Relaxed structures from a DFT study of Cr on Si's site at the 90° Shockley partial in Si (Fd-3m)

They can include metastable forms and reference structures, such as a clean host or a free molecule. Learned potentials proposed many of the starting structures, and made any amorphous part.

The defect in the dipole's cell (CrSi575, net moment 2 μB), relaxed in r2SCAN:
576
Lattice="18.8602 -18.9094 0.0129 21.0645 18.9094 -0.0214 0 0 15.3992" pbc="T T T"
Si 19.639 -16.151 0.018
Si 21.827 -15.349 0.019
Si 15.07 -12.998 0.014
Si 21.737 -12.992 0.014
Si 17.291 -12.204 0.017
Si 23.922 -12.162 0.013
Si 10.548 -9.867 0.016
Si 17.26 -9.838 0.013
Si 23.898 -9.821 0.01
Si 19.486 -9.054 0.012
Si 19.517 -6.694 0.013
Si 26.126 -6.7 0.004
Si 8.259 -5.884 0.01
Si 15.069 -5.897 0.006
Si 21.744 -5.905 0.01
Si 28.34 -5.937 0.034
Si 15.167 -3.531 0.004
Si 21.842 -3.546 0.014
Si 3.679 -2.758 0.019
Si 17.441 -2.757 0.005
Si 24.075 -2.757 0.006
Si 17.738 -0.408 0.013
Si 1.08 0.396 0.029
Si 20.259 2.747 0.005
Si 34.014 2.704 0.014
Si 7.339 2.79 0.002
Si 13.743 2.895 0.016
Si 29.33 3.428 0.044
Si 22.509 3.542 0.004
Si 36.223 3.547 0.004
Si 15.953 3.604 0.007
Si 29.361 5.826 0.02
Si 16.015 5.94 0.01
Si 22.616 5.901 0.003
Si 31.607 6.641 -0.002
Si 18.225 6.71 0.003
Si 24.861 6.678 0.005
Si 24.892 9.045 0.002
Si 11.643 9.062 -0.007
Si 18.247 9.056 0.005
Si 13.849 9.822 0.028
Si 20.455 9.849 -0.002
Si 27.127 9.827 0.013
Si 20.421 12.204 -0.004
Si 27.102 12.203 0.001
Si 16.023 12.939 -0.008
Si 22.63 12.995 -0.006
Si 22.535 15.354 -0.008
Si 18.111 16.134 -0.008
Si 28.39 -3.594 0.077
Si 3.346 -0.399 0.08
Si 7.629 0.427 0.071
Si 13.83 12.154 0.062
Si 30.598 -2.851 0.165
Si 13.348 0.613 0.263
Si 31.136 -0.608 0.661
Si 11.134 0.616 1.255
Si 33.339 -0.606 1.662
Si 11.719 -3.425 1.806
Si 10.577 2.868 1.76
Si 16.323 -16.147 1.942
Si 18.523 -15.346 1.944
Si 18.422 -12.989 1.939
Si 25.023 -12.961 1.924
Si 13.895 -12.256 1.938
Si 20.629 -12.199 1.937
Si 13.892 -9.864 1.93
Si 20.596 -9.843 1.934
Si 27.186 -9.821 1.909
Si 16.131 -9.064 1.94
Si 29.405 -9.1 1.93
Si 9.43 -9.043 1.942
Si 22.805 -9.043 1.936
Si 29.401 -6.782 1.941
Si 16.165 -6.687 1.942
Si 22.833 -6.693 1.934
Si 9.434 -6.638 1.93
Si 18.412 -5.908 1.939
Si 25.048 -5.911 1.929
Si 11.686 -5.824 1.869
Si 25.139 -3.559 1.93
Si 4.833 -3.535 1.948
Si 18.513 -3.544 1.943
Si 33.751 -2.896 1.93
Si 20.763 -2.752 1.934
Si 14.056 -2.701 1.908
Si 21.045 -0.401 1.912
Si 27.611 -0.428 1.875
Si 23.319 0.387 1.859
Si 37.707 0.402 1.914
Si 23.62 2.737 1.916
Si 4.074 2.76 1.934
Si 16.966 2.754 1.936
Si 32.731 3.384 1.93
Si 19.192 3.546 1.932
Si 25.913 3.489 1.911
Si 6.226 3.607 1.906
Si 12.711 3.729 1.922
Si 32.719 5.799 1.92
Si 19.296 5.901 1.928
Si 25.987 5.866 1.918
Si 12.734 6.037 1.932
Si 14.95 6.737 1.936
Si 21.52 6.697 1.927
Si 8.341 6.766 1.864
Si 28.266 9.027 1.937
Si 14.954 9.064 1.948
Si 21.554 9.057 1.926
Si 17.153 9.846 1.931
Si 23.779 9.847 1.924
Si 17.119 12.189 1.93
Si 23.755 12.212 1.922
Si 19.31 12.988 1.923
Si 25.978 13.008 1.926
Si 19.215 15.338 1.917
Si 21.399 16.143 1.917
Si 21.079 18.501 1.926
Si 31.593 -6.013 2.022
Si 27.354 -2.784 1.984
Si 7.057 -2.706 1.956
Si 14.529 -0.373 2.009
Si 4.478 0.413 2.001
Si 16.747 0.4 1.96
Si 30.382 2.645 2.03
Si 28.249 6.627 1.958
Si 31.578 -3.689 2.093
Si 6.791 -0.34 2.107
Si 29.807 0.339 2.32
Si 11.233 -0.342 3.463
Si 34.251 0.335 3.678
Si 9.467 3.683 3.696
Si 26.088 -9.071 3.841
Si 12.775 -9.033 3.847
Si 12.791 -6.632 3.825
Si 10.658 -2.649 3.754
Si 24.293 -0.405 3.821
Si 36.564 -0.418 3.784
Si 1.101 0.404 3.846
Si 26.51 0.372 3.766
Si 33.985 2.702 3.828
Si 13.685 2.782 3.828
Si 22.522 3.54 3.842
Si 36.209 3.531 3.836
Si 22.627 5.904 3.845
Si 9.449 6.007 3.766
Si 24.873 6.687 3.838
Si 24.908 9.062 3.843
Si 20.414 12.193 3.848
Si 27.146 12.252 3.846
Si 22.621 12.985 3.846
Si 22.521 15.341 3.841
Si 18.109 16.145 3.838
Si 19.646 -16.147 3.869
Si 21.831 -15.343 3.871
Si 15.063 -13.012 3.858
Si 21.733 -12.993 3.863
Si 17.287 -12.215 3.862
Si 23.925 -12.195 3.858
Si 10.546 -9.872 3.863
Si 23.889 -9.852 3.857
Si 17.261 -9.85 3.859
Si 19.487 -9.062 3.859
Si 19.52 -6.702 3.858
Si 26.092 -6.743 3.853
Si 28.307 -6.043 3.86
Si 15.053 -5.87 3.865
Si 21.744 -5.906 3.857
Si 8.322 -5.804 3.864
Si 28.333 -3.737 3.872
Si 21.846 -3.551 3.853
Si 34.819 -3.612 3.881
Si 15.125 -3.493 3.871
Si 8.31 -3.389 3.854
Si 3.656 -2.767 3.864
Si 24.073 -2.76 3.85
Si 17.418 -2.743 3.868
Si 3.333 -0.407 3.87
Si 17.722 -0.394 3.921
Si 13.43 0.425 3.901
Si 19.994 0.396 3.87
Si 20.271 2.748 3.853
Si 26.983 2.7 3.873
Si 7.294 2.892 3.857
Si 15.902 3.552 3.857
Si 29.354 5.82 3.914
Si 15.993 5.904 3.859
Si 31.607 6.633 3.854
Si 18.208 6.687 3.852
Si 11.642 6.771 3.854
Si 18.237 9.037 3.851
Si 11.638 9.091 3.863
Si 13.856 9.815 3.879
Si 20.445 9.837 3.851
Si 27.149 9.859 3.853
Si 13.841 12.138 3.912
Si 16.019 12.955 3.863
Si 30.466 -2.872 4.026
Si 29.321 3.421 3.977
Si 7.703 0.602 4.124
Si 29.907 -0.62 4.526
Si 9.906 0.607 5.124
Si 27.692 -0.615 5.512
Si 10.444 2.851 5.629
Si 11.709 -3.435 5.739
Si 33.412 -0.432 5.713
Si 37.694 0.394 5.704
Si 8.356 6.748 5.716
Si 21.101 18.509 5.742
Si 16.298 -16.156 5.786
Si 18.506 -15.358 5.792
Si 18.412 -12.999 5.79
Si 25.022 -12.945 5.797
Si 13.939 -12.208 5.783
Si 20.621 -12.209 5.789
Si 20.586 -9.853 5.787
Si 13.914 -9.832 5.77
Si 27.194 -9.829 5.762
Si 22.794 -9.061 5.781
Si 29.399 -9.065 5.797
Si 9.429 -9.048 5.789
Si 16.149 -9.049 5.782
Si 16.18 -6.682 5.779
Si 22.815 -6.714 5.783
Si 29.395 -6.743 5.809
Si 9.433 -6.647 5.786
Si 31.6 -6.003 5.845
Si 18.425 -5.906 5.782
Si 25.026 -5.944 5.778
Si 11.68 -5.832 5.763
Si 4.818 -3.553 5.781
Si 25.088 -3.609 5.781
Si 18.53 -3.548 5.779
Si 27.297 -2.897 5.762
Si 20.779 -2.751 5.779
Si 33.706 -2.795 5.784
Si 7.027 -2.71 5.771
Si 14.016 -2.695 5.819
Si 21.062 -0.401 5.788
Si 4.317 0.407 5.822
Si 16.588 0.407 5.845
Si 23.3 0.403 5.768
Si 16.954 2.749 5.785
Si 4.078 2.772 5.783
Si 23.597 2.754 5.778
Si 19.189 3.538 5.776
Si 25.868 3.539 5.77
Si 32.857 3.506 5.785
Si 6.235 3.629 5.801
Si 12.658 3.582 5.755
Si 12.703 5.927 5.764
Si 19.295 5.897 5.777
Si 25.969 5.902 5.773
Si 32.783 5.879 5.774
Si 14.915 6.693 5.784
Si 21.523 6.687 5.772
Si 28.227 6.665 5.808
Si 14.937 9.032 5.799
Si 21.555 9.048 5.773
Si 28.257 9.05 5.786
Si 17.144 9.815 5.776
Si 23.78 9.833 5.771
Si 17.121 12.156 5.773
Si 23.75 12.198 5.768
Si 19.306 12.986 5.771
Si 25.971 12.992 5.77
Si 19.217 15.344 5.765
Si 21.404 16.146 5.766
Si 31.581 -3.68 5.897
Si 6.526 -0.375 5.883
Si 14.265 -0.334 5.947
Si 30.633 2.677 5.886
Si 31.227 0.368 6.173
Si 9.813 -0.374 7.31
Si 26.765 0.36 7.508
Si 10.407 -2.682 7.597
Si 24.451 -0.409 7.635
Si 34.513 0.368 7.603
Si 9.463 3.676 7.588
Si 9.44 5.998 7.643
Si 19.639 -16.15 7.718
Si 21.828 -15.348 7.719
Si 15.07 -12.997 7.714
Si 21.737 -12.991 7.714
Si 17.292 -12.203 7.717
Si 23.922 -12.161 7.713
Si 10.548 -9.865 7.716
Si 17.261 -9.838 7.713
Si 23.898 -9.819 7.71
Si 12.784 -9.053 7.697
Si 19.487 -9.053 7.712
Si 26.106 -9.037 7.687
Si 12.814 -6.667 7.675
Si 19.519 -6.692 7.712
Si 26.127 -6.697 7.702
Si 8.259 -5.884 7.71
Si 15.07 -5.897 7.706
Si 21.747 -5.902 7.71
Si 28.337 -5.927 7.727
Si 28.384 -3.582 7.717
Si 34.814 -3.636 7.681
Si 8.184 -3.511 7.699
Si 15.168 -3.53 7.705
Si 21.849 -3.543 7.708
Si 3.679 -2.758 7.72
Si 17.442 -2.757 7.705
Si 24.084 -2.752 7.702
Si 17.738 -0.407 7.713
Si 36.723 -0.412 7.663
Si 1.08 0.396 7.729
Si 19.977 0.397 7.694
Si 20.259 2.747 7.705
Si 27.02 2.712 7.653
Si 34.014 2.704 7.713
Si 7.339 2.79 7.702
Si 13.744 2.895 7.717
Si 29.332 3.433 7.742
Si 22.509 3.543 7.704
Si 36.223 3.547 7.704
Si 15.953 3.605 7.707
Si 29.361 5.83 7.72
Si 16.015 5.94 7.71
Si 22.616 5.902 7.703
Si 31.608 6.643 7.698
Si 11.645 6.74 7.684
Si 18.226 6.71 7.703
Si 24.861 6.678 7.705
Si 24.892 9.045 7.703
Si 11.642 9.062 7.692
Si 18.248 9.056 7.705
Si 13.849 9.821 7.724
Si 20.455 9.848 7.698
Si 27.127 9.827 7.713
Si 20.421 12.204 7.696
Si 27.102 12.203 7.701
Si 16.022 12.939 7.688
Si 22.63 12.994 7.695
Si 22.536 15.353 7.693
Si 18.108 16.134 7.688
Si 3.346 -0.399 7.78
Si 7.629 0.427 7.771
Si 13.829 12.152 7.755
Si 30.597 -2.855 7.852
Si 13.349 0.613 7.963
Si 31.133 -0.613 8.358
Si 11.134 0.616 8.955
Si 33.335 -0.611 9.361
Si 11.719 -3.425 9.506
Si 10.578 2.868 9.46
Si 16.323 -16.147 9.641
Si 18.524 -15.345 9.644
Si 18.422 -12.989 9.639
Si 25.024 -12.959 9.623
Si 13.895 -12.256 9.638
Si 20.63 -12.198 9.637
Si 13.892 -9.864 9.63
Si 20.598 -9.842 9.634
Si 27.186 -9.817 9.609
Si 16.131 -9.064 9.639
Si 29.403 -9.091 9.626
Si 9.43 -9.043 9.643
Si 22.806 -9.041 9.635
Si 29.397 -6.768 9.639
Si 16.166 -6.687 9.641
Si 22.838 -6.69 9.634
Si 9.434 -6.638 9.63
Si 18.413 -5.908 9.638
Si 25.054 -5.906 9.628
Si 11.686 -5.824 9.569
Si 25.146 -3.555 9.632
Si 4.833 -3.535 9.649
Si 18.518 -3.544 9.641
Si 33.75 -2.901 9.621
Si 20.769 -2.754 9.631
Si 14.056 -2.701 9.608
Si 27.339 -2.719 9.591
Si 21.045 -0.402 9.611
Si 27.597 -0.381 9.551
Si 23.317 0.389 9.56
Si 37.707 0.401 9.614
Si 23.62 2.738 9.617
Si 4.075 2.76 9.634
Si 16.966 2.755 9.636
Si 32.731 3.384 9.629
Si 19.193 3.546 9.633
Si 25.914 3.488 9.612
Si 6.226 3.608 9.605
Si 12.711 3.731 9.622
Si 32.719 5.799 9.62
Si 19.297 5.901 9.629
Si 25.987 5.866 9.619
Si 12.733 6.039 9.632
Si 14.949 6.738 9.635
Si 21.521 6.697 9.627
Si 8.341 6.769 9.563
Si 28.266 9.028 9.637
Si 14.953 9.066 9.646
Si 21.554 9.057 9.626
Si 17.152 9.847 9.629
Si 23.779 9.846 9.625
Si 17.117 12.19 9.628
Si 23.754 12.21 9.623
Si 19.308 12.987 9.622
Si 25.978 13.008 9.626
Si 19.21 15.338 9.615
Si 21.395 16.142 9.616
Si 21.079 18.501 9.626
Si 31.595 -6.025 9.718
Si 7.056 -2.707 9.656
Si 14.529 -0.373 9.71
Si 4.478 0.413 9.7
Si 16.747 0.401 9.661
Si 30.382 2.644 9.729
Si 28.249 6.628 9.658
Si 31.577 -3.706 9.773
Si 6.791 -0.34 9.807
Si 29.801 0.34 10.012
Si 11.233 -0.342 11.162
Si 34.248 0.33 11.378
Si 9.468 3.684 11.395
Si 26.088 -9.065 11.54
Si 12.775 -9.033 11.546
Si 12.791 -6.633 11.525
Si 10.658 -2.649 11.454
Si 24.291 -0.407 11.522
Si 36.562 -0.419 11.483
Si 1.101 0.404 11.545
Si 26.507 0.368 11.466
Si 33.984 2.698 11.527
Si 13.685 2.783 11.528
Si 22.523 3.539 11.543
Si 36.207 3.529 11.535
Si 22.628 5.903 11.546
Si 9.449 6.009 11.465
Si 24.875 6.682 11.542
Si 24.909 9.059 11.544
Si 20.412 12.194 11.548
Si 27.145 12.251 11.546
Si 22.619 12.985 11.546
Si 22.518 15.341 11.54
Si 18.104 16.144 11.537
Si 19.646 -16.147 11.569
Si 21.832 -15.343 11.57
Si 15.062 -13.014 11.558
Si 21.733 -12.992 11.562
Si 17.286 -12.216 11.561
Si 23.926 -12.194 11.558
Si 10.546 -9.873 11.563
Si 17.261 -9.85 11.559
Si 23.889 -9.851 11.556
Si 19.486 -9.062 11.559
Si 19.521 -6.702 11.557
Si 26.1 -6.734 11.553
Si 28.315 -6.027 11.564
Si 15.053 -5.871 11.564
Si 21.746 -5.906 11.557
Si 8.321 -5.805 11.564
Si 21.851 -3.551 11.553
Cr 28.324 -3.649 11.562
Si 34.811 -3.614 11.579
Si 15.127 -3.494 11.57
Si 8.31 -3.389 11.554
Si 3.654 -2.767 11.564
Si 24.078 -2.761 11.551
Si 17.42 -2.744 11.567
Si 3.333 -0.406 11.57
Si 17.723 -0.394 11.621
Si 13.43 0.425 11.601
Si 19.995 0.395 11.571
Si 20.272 2.747 11.554
Si 26.984 2.695 11.576
Si 7.294 2.893 11.557
Si 15.901 3.553 11.557
Si 29.354 5.819 11.613
Si 15.992 5.905 11.559
Si 31.606 6.631 11.554
Si 18.207 6.688 11.552
Si 11.64 6.777 11.553
Si 18.236 9.038 11.55
Si 11.635 9.098 11.56
Si 13.855 9.815 11.579
Si 20.444 9.838 11.551
Si 27.149 9.858 11.554
Si 13.841 12.137 11.611
Si 16.019 12.954 11.563
Si 30.543 -2.877 11.727
Si 29.32 3.42 11.677
Si 7.703 0.603 11.823
Si 29.9 -0.649 12.209
Si 9.907 0.607 12.824
Si 27.682 -0.649 13.198
Si 10.445 2.851 13.328
Si 11.709 -3.435 13.439
Si 33.408 -0.437 13.413
Si 37.694 0.393 13.403
Si 8.356 6.751 13.415
Si 21.1 18.509 13.442
Si 16.297 -16.157 13.486
Si 18.505 -15.359 13.492
Si 18.411 -13 13.49
Si 25.023 -12.943 13.496
Si 13.937 -12.211 13.483
Si 20.62 -12.211 13.489
Si 20.584 -9.856 13.487
Si 13.913 -9.834 13.47
Si 27.194 -9.824 13.46
Si 16.148 -9.05 13.481
Si 22.792 -9.065 13.481
Si 29.399 -9.059 13.498
Si 9.428 -9.049 13.489
Si 16.179 -6.683 13.478
Si 22.812 -6.72 13.484
Si 29.398 -6.732 13.51
Si 9.433 -6.647 13.485
Si 25.022 -5.955 13.478
Si 31.605 -6.008 13.548
Si 18.424 -5.907 13.481
Si 11.68 -5.833 13.463
Si 4.817 -3.552 13.48
Si 25.071 -3.624 13.485
Si 18.531 -3.549 13.479
Si 20.781 -2.753 13.479
Si 33.716 -2.796 13.494
Si 7.026 -2.709 13.47
Si 14.017 -2.696 13.518
Si 21.063 -0.404 13.489
Si 4.317 0.407 13.521
Si 16.589 0.406 13.544
Si 23.302 0.401 13.47
Si 16.954 2.749 13.484
Si 4.079 2.772 13.483
Si 23.599 2.751 13.479
Si 19.189 3.538 13.475
Si 25.873 3.526 13.479
Si 32.853 3.498 13.485
Si 6.235 3.63 13.5
Si 12.657 3.585 13.454
Si 12.702 5.93 13.462
Si 19.295 5.897 13.476
Si 25.971 5.892 13.478
Si 32.78 5.874 13.474
Si 14.915 6.694 13.485
Si 21.522 6.687 13.472
Si 28.227 6.662 13.508
Si 14.936 9.034 13.5
Si 21.554 9.048 13.473
Si 28.257 9.048 13.486
Si 17.143 9.815 13.477
Si 23.78 9.833 13.471
Si 17.12 12.157 13.473
Si 23.75 12.198 13.467
Si 19.305 12.986 13.471
Si 25.971 12.992 13.469
Si 19.213 15.344 13.464
Si 21.401 16.146 13.465
Si 31.594 -3.688 13.621
Si 27.27 -2.913 13.561
Si 6.526 -0.375 13.583
Si 14.265 -0.334 13.646
Si 30.627 2.669 13.584
Si 31.217 0.354 13.865
Si 9.813 -0.373 15.009
Si 26.779 0.323 15.221
Si 10.407 -2.682 15.296
Si 24.453 -0.417 15.334
Si 34.513 0.37 15.299
Si 9.463 3.676 15.287
Si 9.441 5.999 15.341
Si 12.784 -9.054 15.397
Si 26.106 -9.039 15.388
Si 12.813 -6.668 15.374
Si 34.818 -3.636 15.392
Si 8.184 -3.511 15.398
Si 36.723 -0.412 15.361
Si 19.977 0.397 15.393
Si 27.024 2.688 15.363
Si 11.645 6.739 15.383
